At the DFT-HSE06 level, ordered Sc0.75Al0.25N (Pm-3m) (+4.5% biaxial strain in the (001) plane) shows a theoretical minimum direct energy gap of 1.404 eV, an E_strained − E_unstrained of 52.82 meV/atom and a mean in-plane stress (negative in compression) of 15.83 GPa.
According to WC, AlBP2 (P3m1) (+1% uniaxial strain along [1-100]) has a theoretical minimum direct energy gap of 1.149 eV.